Task: estimate the rev-vdW-DF2 result for the band of the umbrella of CH3 bonded to Ru and Si (2 modes per cell) at the reacting site before the step SiMe3* → SiMe2* + Me* (earlier: SiMe3(NMe2) dissociates at its bond to NMe2) on Ru(0001) (clean) (A_cell = 1.0 nm²) (remark: not checked against measurements).
Answer: IR intensity per cell with the field normal to the surface 1.2 km/mol

Task: estimate the HSE06 ΔSCF on r2SCAN+rVV10 geometries result for a C atom (bonded to H and 2 C, and to N of the surface) of intact adsorbed RuCp2 on pristine GaN (10-10) facet (adsorption density 1.01 nm⁻²) (remark: not checked against measurements; partly dissociated, with a bond stretched by over 18%).
Answer: core-level C 1s binding-energy shift (relative to C bonded to H, 2 C and Ru in gaseous RuCp2) 0.45 eV

Task: estimate the transition-state theory with Eckart tunneling on PBE0-D3(BJ)//ωB97X-D3(BJ) result for the gas-phase ligand exchange SiHI2CH2CH3 + Zn(C2H5)2 → SiI2(CH2CH3)2 + ZnH(C2H5) (remark: not checked against measurements).
Answer: log10 k at 100 °C (high-pressure limit, k in cm³ molecule⁻¹ s⁻¹) -29.9, log10 k at 200 °C (high-pressure limit, k in cm³ molecule⁻¹ s⁻¹) -27.1, log10 k at 300 °C (high-pressure limit, k in cm³ molecule⁻¹ s⁻¹) -25.2 and log10 k at 400 °C (high-pressure limit, k in cm³ molecule⁻¹ s⁻¹) -23.9

Q: What does transition-state theory on HSE06-D3(BJ)//r2SCAN+rVV10 give for the etch step (*Si)Ge(OH)3 + H2O(g) → *SiH + Ge(OH)4(g) (H2O breaking the last Ge-Si back bond; once the site has reacted with 2 H2O) on (2×1)-reconstructed Si0.5Ge0.5(100) surface with each dimer atom terminated by one hydrogen atom (Ge site, reactant r(Ge-O) = 1.78, 1.79, 1.80 Å and r(Ge-Si) = 2.39 Å, rupture of the 2.39 Å bond, A_cell = 1.22 nm²) (remark: r2SCAN+rVV10 missed its lab check on barriers; a lower path may exist; one random arrangement of the alloy)?
A: The log base 10 of the number of barrier crossings per second per open site from the gas at 25 °C and 1 Torr is -24.3, the log base 10 of the number of barrier crossings per second per open site from the gas at 250 °C and 1 Torr is -13.1, the log base 10 of the number of barrier crossings per second per open site from the gas at 600 °C and 1 Torr is -7.1, the log10 of the forward rate constant (s⁻¹) at 25 °C, starting from the adsorbed reactant is -20.7, the log10 of the forward rate constant (s⁻¹) at 250 °C, starting from the adsorbed reactant is -6.8 and the log10 of the forward rate constant (s⁻¹) at 600 °C, starting from the adsorbed reactant is 0.5.

Q: What does HSE06 (partly with r2SCAN force constants) + T-matrix and Boltzmann transport give for Ti on Ga's site in ZnInGaO4 [R3m] (ordered model, charge +1, no free-carrier scattering, 1e20 defects/cm³) (remark: the same calculation in r2SCAN missed its lab check on dopants that give free carriers; the real, disordered material conducts heat much less well)?
A: The average phonon-defect relaxation rate 1/τ at 1.5 THz, mass mismatch only is 0.048 ns⁻¹.

Q: What does DFT (r2SCAN) give for the (Y_Hf + Mg_Hf) complex in m-HfO2 (most stable geometry for each charge state) (remark: not checked against measurements)?
A: The V_rel (q = -1, EF = VBM) is 8.2 Å³, the Ω_rel for q = -1 with EF at the conduction-band minimum is 7.3 Å³, the strain derivative of the defect formation energy, dE_f/dε, for biaxial tension in the (001) plane, q = -1, EF at the VBM is -163 meV/% and the dE^f/dε under [100] uniaxial tension, charge state -1, EF = EV is -149 meV/%.

Task: estimate the r2SCAN-D4/SMD//B3LYP-D4 with 12 explicit outer waters result for the aqueous equilibrium [Cu(H2O)6]²⁺ + C9H6NO⁻ ⇌ [Cu(C9H6NO)(H2O)3]⁺ + 3 H2O (ligand, in any protonation state: 8-hydroxyquinolinate) (remark: the same calculation in ωB97M-V/SMD missed its lab check; the method's mean absolute error on like measurements is 2.9 log units).
Answer: log K for binding at 25 °C 14.5

Q: What does r2SCAN ΔSCF on r2SCAN+rVV10 geometries give for an N atom (in a molecule with no bond to the surface; bonded to 2 C and Ta; one of 5 alike) of intact adsorbed Ta(NMe2)5 on OH-terminated α-cristobalite SiO2(101) bearing 4.9 single Si–OH groups per square nanometer (adsorption density 0.61 nm⁻²) (remark: its lab check passed, but had no case like this; at best metastable, as a reacted form is lower)?
A: The N 1s core-level binding energy (CLBE, from the surface's pre-adsorption vacuum level, aligned to one measured peak) is 402.88 eV.

Q: What does RPBE//rev-vdW-DF2 give for the elementary step SiH3Cl* → SiH3* + Cl* on the Si termination of Mo3Si(110) at 7.4 nm⁻² Br precoverage (lateral cell area: 1.35 nm²) (remark: the layer rearranges into a higher form than its reference, and a lower one may exist)?
A: The transition-state energy relative to the gas-phase reactant is 2.40 eV.

Q: What does DFT (r2SCAN) give for CuPd [No. 221] (sheared along [1-11] on (110), cell otherwise free to relax) (remark: past the first instability in r2SCAN)?
A: The minimum phonon frequency over q-points commensurate with a small supercell at a shear strain of 7% (excluding acoustic modes at Γ, imaginary given as negative) is -1.05 THz and the minimum phonon frequency over q-points commensurate with a small supercell at a shear strain of 8.8% (excluding acoustic modes at Γ, imaginary given as negative) is -1.32 THz.

Q: What does r2SCAN+rVV10 give for the band of the antisymmetric C-H stretch of CH3 bonded to O (2 modes per cell) at the reacting site before the step OMe* → O* + CH3* (earlier: OMe is adsorbed alone) on bare Mo(110) (1.1 nm² cell)?
A: The mean bond distance of the stretching bonds is 1.093 Å and the Cartesian force constant of the bonded pair projected onto the bond axis is 30.0 eV/Å².

Task: estimate the hybrid DFT (HSE06) result for the point defect W_Al in sapphire (Al2O3) (total spin moment of 0 μB in the +3 charge state and 1 μB in the +2 charge state) (remark: a lower state was found).
Answer: (+3/+2) defect level above the top of the valence band 2.31 eV and (+3/+2) defect level below the bottom of the conduction band 5.80 eV

Task: estimate the harmonic transition-state theory on optB88-vdW//rev-vdW-DF2 result for the reaction IrO(EtCp)* → IrO* + (EtCp)* on Ir(111) (remark: the same calculation in rev-vdW-DF2 missed its lab check on barriers; an adsorbate's ring lies on the surface, and has nearly left its metal; a much lower path may exist; DFT didn't follow the whole path).
Answer: log10 of the forward rate constant in s⁻¹ at 200 °C 1.3, log10 of the forward rate constant in s⁻¹ at 300 °C 3.3 and log10 of the forward rate constant in s⁻¹ at 400 °C 4.7

Task: estimate the ωB97X-D3(BJ) result for gaseous TaCl4(hfac)⁺ (doublet, cation of: tetrachloro(hexafluoroacetylacetonato)tantalum).
Answer: Hirshfeld charge of the tantalum atom 0.62 e, minimum Hirshfeld charge on a single Cl atom -0.10 e, most positive Hirshfeld charge on a single Cl atom 0.01 e, Hirshfeld charge on the hexafluoroacetylacetonato ligand 0.55 e, Hirshfeld spin density on Ta 0.00 and lowest Hirshfeld spin population on a single Cl atom 0.00

Q: What does one-shot HSE06 on r2SCAN+rVV10 orbitals and geometries give for a Pca2_1 Hf0.5Zr0.5O2 (101) slab in vacuum (8 cation layers) (polar direction c, Hf/Zr/Hf/Zr plane sequence, each surface loses 1 O per 37 Å² cell and gains 2 F per O lost) (remark: not checked against measurements; includes the effect of the field from its faces' net charge; the bare film is only metastable; it may have no barrier to the lower form; only metastable)?
A: The ΔE_rxn per O exchanged for 2 F (clean-slab reference, HF consumed, H2O formed, negative if favored) is -3.165 eV.

Q: What does HSE06-D3(BJ)//r2SCAN+rVV10 give for the ligand transfer F* + AlCl3 → Cl* + AlFCl2, which hands Cl to a top In atom (originally bonded to 6 F) on InF3(01-12) (1.17 nm² cell) (remark: r2SCAN+rVV10 missed its lab check on barriers; a higher saddle may lie on the way; a lower path may exist)?
A: The barrier height measured from the adsorbed state is 0.65 eV, the transition-state energy vs. reactants at infinite separation is -1.77 eV and the reverse reaction barrier with the products still adsorbed is 0.17 eV.